According to PBEsol, SnZnZr₄C₂ [P6̄m2] (remark: without LO-TO splitting) has a highest-frequency Γ mode without LO–TO splitting of 572 cm⁻¹.
At the Stillinger-Weber (force field) level, Zn₂Hg₄S₃Se₃ [P3m1] (-2.25% biaxial strain in (0001), no Poisson relaxation) shows a strain energy of 12.18 meV per atom and an average in-plane normal stress (+ tensile, − compressive) of -3.576 GPa.
According to PET-OMat-S (machine-learned potential), AuFe [P4/nmm] has an average volume per atom of 15.1 A^3/atom.
At the r2SCAN+SOC level, KNaLiVTe4 [I-4] shows an average volume per atom of 34.6 A^3/atom.
At the PBEsol+DMFT level, TiAu₂Li₂S₄ [I4̄2m] shows a calculated electronic band gap of 1.12 eV.
At the PBEsol level, SrBaSe₂O₆ [R3̄] (ε_[11̄00] = +0.5%, uniaxial) shows an average volume per atom of 17.6 A^3/atom.
According to mBEEF, RbK₃SeTe [R3m] has a Rb₄SeTe–K₄SeTe mixing energy (R3̄m endmembers as reference) of 1.004 meV per atom.
According to PBEsol, TiNbCN [R-3m] has a lowest Γ-point phonon frequency excluding acoustic modes (imaginary reported as negative) of 138.3 cm⁻¹, a phonon-induced electrical resistivity parallel to the basal plane at room temperature of 20.20 uOhm cm, a c-axis resistivity due to electron-phonon scattering at room temperature of 39.02 uOhm cm, a λ of 0.656 and a 300 K electron mean free path of 4.582 nm.
At the DD-r2SCANH level, AlBeSiP₃ [Cc] shows a calculated electronic band gap of 2.36 eV.
At the PBEsol level, Ru₂TiCN₂ [Cm] shows an average nearest-neighbor distance at the 6-coordinate Ru site of 2.189 Å.
According to SCAN, Cs₂SeN₂ [R3̄m] has a hole effective mass mh* harmonically averaged over directions of 1.706 m₀.
At the r2SCAN+D4 level, Al3BN4 [P-43m] (+1% biaxial strain in the (110) plane) shows a lowest Γ-point phonon frequency excluding acoustic modes (imaginary reported as negative) of 348.8 cm⁻¹, a direction-averaged optical dielectric constant of 4.503 and a long-wavelength refractive index n∞ averaged over polarisation directions of 2.122.